Cr2FeC (Pnma) | DFT (r2SCAN) | net magnetic moment μ: 0.36 μ_B/atom
MnGaMoO6 (P4_2nm) | r²SCAN+U | m_n* parallel to the (001) plane: 2.4 m_0 | m_e* along c: 4.3 m_0
CaMg14Si (Amm2) | DFT (r2SCAN) | σ_abs/V for a small spherical nanoparticle in water at λ = 400–700 nm: 7.9 μm²/μm³ | σ_abs/V for a small spherical nanoparticle in water at λ = 700–1350 nm: 1.7 μm²/μm³
Li4Y3ThS8 (R-3m) | DFT (r2SCAN) | DOS(E_F) (with SOC): 0.23 per eV per atom
Ta3B2P (P6_3/mmc) | DFT (r2SCAN) | colour parameter L*: 75 | CIELAB a* (+ red, − green): 0.00 | b* (CIELAB color): 2 | CIELAB chroma: 2
Rb2PmYSe4 (P2/m) | r²SCAN+rVV10 | average electron effective mass: 0.55 m_0
AgAlO2 (R3m) | DFT (r2SCAN) | electron effective mass m_n* (density of states): 0.41 m_0 | N_C (300 K): 6.5e+18 cm^-3 | hole effective mass: 1.6 m_0 | m*_DOS,h: 4.9 m_0 | effective density of states at the valence band edge at 300 K: 2.8e+20 cm^-3 | energy separation between the two highest valence bands: 0.85 eV
Na6HfF12 (P-1) | DFT (r2SCAN) | mean Bader basin volume V_Bader of Na: 8.3 Å³ | mean Bader basin volume V_Bader of Hf: 9.8 Å³ | mean Bader basin volume V_Bader of F: 16.8 Å³